Computed values

crystal & symmetry & system & functional & remark & result \\
\hline
alpha-quartz GeO2 & P3121 & N on O's site, charge +1, spin 1, about C1 symmetry, nucleus: O with 2 Ge at 1.73 to 1.76 Å, 2.65 Å from the atom with the most spin & r²SCAN on HSE06 geometries & a lower, rearranged state exists & quadrupole coupling eQVzz/h of ¹⁷O -7.11 MHz; net spin on the atom (in its Voronoi cell) 0.047 electrons \\
monoclinic HfO2 & P21/c & Sn on Hf's site next to a vacancy of O, charge -1, spin 1/2, on the O site with 3 Hf at a mean 2.08 Å, about C1 symmetry, nucleus: O with 3 Hf at 2.07 to 2.15 Å, 2.89 Å from the atom with the most spin & r²SCAN on HSE06 geometries & - & quadrupole coupling eQVzz/h of ¹⁷O 0.73 MHz; net spin on the atom (in its Voronoi cell) 0.034 electrons \\
α-quartz silica & - & Ge$_{Si}$–C$_{O}$ center, charge -1, spin 1/2, about C1 symmetry, nucleus: O with 2 Si at 1.60 to 1.65 Å, 2.81 Å from the atom with the most spin & r²SCAN on HSE06 geometries & - & quadrupole coupling eQVzz/h of ¹⁷O -4.78 MHz; net spin on the atom (in its Voronoi cell) 0.032 electrons \\
rutile titanium dioxide & P4$_2$/mnm, #136 & H$_{i}$, charge 0, spin 1/2, about C1 symmetry, nucleus: O with 3 Ti at 1.88 to 2.02 Å, 2.02 Å from the atom with the most spin & PBEsol on HSE06 geometries & the sign means little, as η is near 1 & quadrupole coupling eQVzz/h of ¹⁷O 0.97 MHz \\
HfZrO4 & Pc & interstitial O, polar orthorhombic phase, Hf and Zr in alternate (001) planes, charge -1, spin 1/2, about C1 symmetry, nucleus: O with 2 Hf at 2.02 to 2.10 Å and 1 Zr at 2.24 Å, 3.92 Å from the atom with the most spin & r²SCAN on HSE06 geometries & this charge is never the stable one & quadrupole coupling eQVzz/h of ¹⁷O 1.85 MHz; net spin on the atom (in its Voronoi cell) 0.021 electrons \\
alpha-Al2O3 & R-3c & C on O's site, charge -1, spin 1/2, about C2 symmetry, nucleus: O with 4 Al at 1.85 to 1.96 Å, 2.73 Å from the atom with the most spin, mean of 2 alike & r²SCAN on HSE06 geometries & - & quadrupole coupling eQVzz/h of ¹⁷O 2.21 MHz; net spin on the atom (in its Voronoi cell) 0.041 electrons \\
IGZO & P2/m, #10 & Zn$_{Ga}$–Al$_{Ga}$ center, Ga and Zn ordered in rows, charge 0, spin 1/2, about Cs symmetry, nucleus: O with 1 Al at 1.88 Å and 3 In at 2.23 to 2.27 Å, 2.6 Å from the atom with the most spin & r²SCAN on HSE06 geometries & - & quadrupole coupling eQVzz/h of ¹⁷O -1.03 MHz; net spin on the atom (in its Voronoi cell) 0.053 electrons \\
zinc oxide & - & Mn$_{Zn}$, charge +1, spin 2, about Cs symmetry, nucleus: O with 1 Mn at 1.89 Å and 3 Zn at 2.00 to 2.06 Å, 1.89 Å from the atom with the most spin, mean of 2 alike & r²SCAN on HSE06 geometries & - & quadrupole coupling eQVzz/h of ¹⁷O -1.79 MHz; net spin on the atom (in its Voronoi cell) 0.060 electrons \\
bixbyite indium oxide & - & V$_{In}$, charge +2, spin 3/2, on the In site with 6 O at a mean 2.19 Å, about C2 symmetry, nucleus: O with 1 O at 1.31 Å and 1 In at 2.47 Å, 3.51 Å from the atom with the most spin, mean of 2 alike & PBEsol on HSE06 geometries & a lower, rearranged state exists; the state is in doubt; the ground state is unsure; not a gapped ground state in this method; the sign means little, as η is near 1 & quadrupole coupling eQVzz/h of ¹⁷O -13.2 MHz \\
tetragonal strontium titanate & - & V$_{Sr}$, charge -1, spin 1/2, about C1 symmetry, nucleus: O with 2 Ti at 1.89 to 2.06 Å and 2 Sr at 2.64 to 2.74 Å, 2.71 Å from the atom with the most spin, mean of 2 alike & r²SCAN on HSE06 geometries & this charge is never the stable one; some of the distortion may be the host's own & quadrupole coupling eQVzz/h of ¹⁷O -1.23 MHz; net spin on the atom (in its Voronoi cell) 0.053 electrons \\
4H-SiC & P63mc & O on C's site next to a vacancy of Si, 4H polytype, charge -1, spin 1/2, on the hexagonal site of C and the quasi-cubic site of Si, about C1 symmetry, nucleus: O with 3 Si at 1.83 Å, part of the defect, 3.52 Å from the atom with the most spin & r²SCAN on HSE06 geometries & - & quadrupole coupling eQVzz/h of ¹⁷O 6.88 MHz; net spin on the atom (in its Voronoi cell) 0.003 electrons \\
gallium nitride & - & F$_{i}$–O$_{N}$ center, charge +1, spin 1/2, about C1 symmetry, nucleus: O with 4 Ga at 1.94 to 2.14 Å, part of the defect, 3.91 Å from the atom with the most spin & r²SCAN on HSE06 geometries & this charge is never the stable one & quadrupole coupling eQVzz/h of ¹⁷O -2.30 MHz; net spin on the atom (in its Voronoi cell) 0.001 electrons \\
beta-Ga2O3 & C2/m & Cu on Ga's site, charge -1, spin 1/2, on the Ga site with 6 O at a mean 2.00 Å, about C1 symmetry, nucleus: O with 3 Ga at 1.83 to 2.01 Å and 1 Cu at 2.25 Å, 2.25 Å from the atom with the most spin & r²SCAN on HSE06 geometries & - & quadrupole coupling eQVzz/h of ¹⁷O 3.52 MHz; net spin on the atom (in its Voronoi cell) 0.015 electrons \\
Si2N2O & Cmc21 & Al on Si's site, charge 0, spin 1/2, about C1 symmetry, nucleus: O with 2 Si at 1.61 to 1.64 Å, 2.64 Å from the atom with the most spin & r²SCAN on HSE06 geometries & - & quadrupole coupling eQVzz/h of ¹⁷O -4.81 MHz; net spin on the atom (in its Voronoi cell) 0.027 electrons \\
cubic yttrium oxide & Ia$\bar{3}$, #206 & V$_{O}$, charge -1, spin 1/2, about C1 symmetry, nucleus: O with 4 Y at 2.21 to 2.29 Å, 4.54 Å from the atom with the most spin & DD-PBE0 on HSE06 geometries & the sign means little, as η is near 1 & quadrupole coupling eQVzz/h of ¹⁷O 1.10 MHz \\
rutile SnO2 & P42/mnm & N on O's site, charge +2, spin 1/2, about C1 symmetry, nucleus: O with 3 Sn at 2.07 to 2.09 Å, 2.55 Å from the atom with the most spin & r²SCAN on HSE06 geometries & this charge is never the stable one & quadrupole coupling eQVzz/h of ¹⁷O 6.36 MHz; net spin on the atom (in its Voronoi cell) 0.057 electrons \\